Computed values

Crystal & Space group & System & Theory & Remark & Net p spin on the atom (in its PAW sphere) [electrons] \\
\hline
α-Al2O3 & R-3c & interstitial N, charge +1, spin 1, about C1 symmetry, nucleus: O with 1 N at 1.26 Å and 2 Al at 1.86 to 2.16 Å, 1.26 Å from the atom with the most spin & HSE06 hybrid DFT & a lower, rearranged state exists; the ground state is unsure & 0.462 \\
wurtzite AlN & P63mc & C on Al's site, charge 0, spin 1/2, about Cs symmetry, nucleus: N with 1 C at 1.49 Å and 3 Al at 1.94 to 2.00 Å, 1.49 Å from the atom with the most spin, mean of 2 alike & HSE06 hybrid DFT & - & 0.009 \\
monoclinic HfO2 & P21/c & Al on Hf's site next to a vacancy of O, charge 0, spin 1/2, on the O site with 3 Hf at a mean 2.08 Å, about C1 symmetry, nucleus: O with 1 Al at 1.84 Å and 2 Hf at 2.04 to 2.14 Å, 4.02 Å from the atom with the most spin & HSE06 hybrid DFT & - & 0.006 \\
β-gallium sesquioxide & - & carbon-for-oxygen substitution ($\mathrm{C_{O}}$), charge +3, spin 1/2, on the O site with 3 Ga at a mean 1.91 Å, about C1 symmetry, nucleus: O with 1 C at 1.37 Å and 2 Ga at 1.94 to 2.20 Å, 1.37 Å from the atom with the most spin & HSE06 hybrid DFT & this charge is never the stable one & 0.054 \\
alpha-quartz SiO2 & P3221 & Al on Si's site next to a vacancy of O, charge 0, spin 1/2, about C1 symmetry, nucleus: O with 2 Si at 1.61 to 1.63 Å, 1.61 Å from the atom with the most spin & HSE06 hybrid DFT & this charge is never the stable one & 0.026 \\
sinoite (disilicon dinitride oxide) & - & vacancy-nitrogen pair ($\mathrm{v_{O}}$–$\mathrm{N_{O}}$), charge 0, spin 1/2, about Cs symmetry, nucleus: N with 2 Si at 1.69 Å, part of the defect and with the most spin & HSE06 hybrid DFT & - & 0.519 \\
monoclinic zirconium(IV) oxide & - & interstitial nitrogen ($\mathrm{N_{i}}$), charge 0, spin 1/2, about C1 symmetry, nucleus: O with 1 N at 1.38 Å and 3 Zr at 2.18 to 2.35 Å, 1.38 Å from the atom with the most spin & HSE06 hybrid DFT & this charge is never the stable one & 0.165 \\
4H-carborundum & - & oxygen-nitrogen pair ($\mathrm{O_{i}}$–$\mathrm{N_{i}}$), 4H polytype, charge +2, spin 1/2, about Cs symmetry, nucleus: N with 2 C at 1.39 to 1.43 Å and 1 Si at 1.68 Å, part of the defect and with the most spin & HSE06 hybrid DFT & - & 0.260 \\
monoclinic ordered Hf$_{0.5}$Zr$_{0.5}$O$_{2}$ & Pc, #7 & iron-for-hafnium substitution ($\mathrm{Fe_{Hf}}$), polar orthorhombic phase, Hf and Zr in alternate (001) planes, charge 0, spin 3, about C1 symmetry, nucleus: O with 1 Fe at 2.07 Å, 1 Hf at 2.11 Å and 2 Zr at 2.13 to 2.25 Å, 2.07 Å from the atom with the most spin & HSE06 hybrid DFT & a lower, rearranged state exists & 0.086 \\
wurtzite zinc monoxide & P6$_{3}$mc, #186 & vacancy-indium pair ($\mathrm{v_{Zn}}$–$\mathrm{In_{Zn}}$), charge +1, spin 1, about Cs symmetry, nucleus: O with 4 Zn at 1.96 to 1.98 Å, 3.02 Å from the atom with the most spin, mean of 2 alike & HSE06 hybrid DFT & - & 0.027 \\
InGaZnO4 & P2/m & Zn on Ga's site next to Zn on Ga's site, Ga and Zn ordered in rows, charge -1, spin 1/2, about Cs symmetry, nucleus: O with 3 Zn at 2.00 to 2.04 Å, with the most spin & HSE06 hybrid DFT & - & 0.662 \\
bixbyite diindium trioxide & Ia$\bar{3}$, #206 & fluorine-fluorine pair ($\mathrm{F_{i}}$–$\mathrm{F_{O}}$), charge +1, spin 1/2, about C1 symmetry, nucleus: O with 4 In at 2.09 to 2.45 Å and 1 F at 2.39 Å, with the most spin & HSE06 hybrid DFT & - & 0.431 \\
antiferrodistortive strontium titanium trioxide & - & missing titanium atom ($\mathrm{v_{Ti}}$), charge -1, spin 1/2, about C1 symmetry, nucleus: O with 1 O at 1.32 Å and 2 Sr at 2.49 to 2.50 Å, part of the defect and with the most spin & HSE06 hybrid DFT & this charge is never the stable one; the state is in doubt; some of the distortion may be the host's own & 0.426 \\
beta-trisilicon tetranitride & - & phosphorus-carbon pair ($\mathrm{P_{Si}}$–$\mathrm{C_{N}}$), charge -1, spin 1/2, on the N site with 3 Si at a mean 1.74 Å, about Cs symmetry, nucleus: N with 1 P at 1.73 Å and 2 Si at 1.73 to 1.75 Å, 1.73 Å from the atom with the most spin & HSE06 hybrid DFT & this charge is never the stable one & 0.003 \\
cubic boron nitride & F$\bar{4}$3m, #216 & nitrogen–boron divacancy ($\mathrm{v_{N}}$–$\mathrm{v_{B}}$), charge +1, spin 1/2, about Cs symmetry, nucleus: N with 3 B at 1.47 to 1.50 Å, 2.74 Å from the atom with the most spin, mean of 2 alike & HSE06 hybrid DFT & - & 0.068 \\
alpha-quartz germanium(IV) oxide & P3$_{1}$21, #152 & boron-for-germanium substitution ($\mathrm{B_{Ge}}$), charge +1, spin 1, about C1 symmetry, nucleus: O with 1 B at 1.38 Å and 1 Ge at 1.76 Å, 2.38 Å from the atom with the most spin & HSE06 hybrid DFT & a lower, rearranged state exists & 0.069 \\